Calculated properties

vacuum-separated Hf₀.₅Zr₀.₅O₂ (100) slab containing 12 cation planes and constructed from the tetragonal structure (space group P42/nmc), indexed on a 3.6 × 3.6 × 5.2 Å cell, Hf and Zr in alternate planes, bare by r²SCAN+rVV10 (remark: not checked against measurements; it may have no barrier to the lower form; only metastable) → mean bond length of O bound to 2 cations (at the face with the higher vacuum level) 2.06 Å, mean Bader charge of O bound to 2 cations (at the face with the higher vacuum level) -1.26 e, mean bond length of O bound to 3 cations (at the face with the higher vacuum level) 2.16 Å, mean Bader charge of O bound to 3 cations (at the face with the higher vacuum level) -1.31 e
a free-standing (100) film of 8 cation layers cut from antipolar orthorhombic (Pbca) HfO2, indexed on a 10.0 × 5.2 × 5.0 Å cell, bare by r²SCAN+rVV10 (remark: not checked against measurements) → mean bond length of O bound to 2 cations (at the surface) 1.98 Å, mean Bader charge of O bound to 2 cations (at the surface) -1.23 e, mean bond length of O bound to 4 cations (at the surface) 2.21 Å, mean Bader charge of O bound to 4 cations (at the surface) -1.36 e
a free-standing (001) film of 6 cation layers cut from polar orthorhombic (Pca21) ZrO2, polar axis c, with 1 × (O replaced by N on the positive face and H⁺ added on the negative face) per 27 Å² cell by r²SCAN+rVV10 (remark: not checked against measurements) → mean bond length of O bound to 2 cations (at the polarization's positive face) 1.98 Å, mean Bader charge of O bound to 2 cations (at the polarization's positive face) -1.22 e, mean bond length of O bound to 4 cations (at the polarization's positive face) 2.21 Å, mean Bader charge of O bound to 4 cations (at the polarization's positive face) -1.38 e